Calculated properties

When the reaction HCOOH* + O* → HCOO* + OH* on Mo(110) precovered with 10.7 O per nm² (1.12 nm² cell) is calculated with harmonic transition-state theory on rev-vdW-DF2 (remark: this method missed its lab check on clean surfaces' barriers; the layer has a lower arrangement that the search missed), the log10 of the reverse rate constant in s⁻¹ at 300 °C, per site at unit coverages is 6.7.
We ran rev-vdW-DF2 on Rh(acac)3 adsorbed on Si-terminated MnP-type RhSi(011) (axes b < a < c) precovered with 2.5 N(CH3)2 per nm² (1.58 nm² cell, acac: acetylacetonate) (remark: this method missed its lab check on clean surfaces) and found that its adsorption energy, with more negative values meaning stronger binding is -1.11 eV.
We ran ωB97M-V/SMD//B3LYP-D4 with no outer waters on aqueous [Mn(C3H4N2)(OH)(H2O)4]⁺ (octahedral, sextet, ligand bound by 1 ring N, protonated at ring N; ligand, in any protonation state: pyrazole) and found that its WBI(Mn–N_ring) is 0.18, its Mn–OH Wiberg bond index is 0.29, its lowest Wiberg index between manganese and an aqua ligand is 0.12 and its largest Wiberg index between manganese and any aqua ligand is 0.13.
We ran r2SCAN+rVV10 on a Zr atom (in C6H18N3Zr; bonded to 3 N, and to 2 O of the surface) of reacted Zr(NMe2)4 (split into C6H18N3Zr (on Hf and O) and C2H7N (with H from the slab, with no bond to the surface)) on OH-terminated m-HfO2(-111) (terminal OH: 2.3 nm⁻², bridging OH: 2.3 nm⁻²) (coverage 0.76 per nm²) (remark: other products may be lower) and found that its shortest Zr–N bond is 2.07 angstrom, its length of the longest zirconium–nitrogen bond is 2.21 angstrom, its length of the shortest bond from zirconium to surface oxygen is 1.94 angstrom, its distance from Zr to the farthest surface O atom bonded to it is 2.23 angstrom and its vertical distance above the highest heavy atom of the adsorbate-free surface is 0.9 angstrom.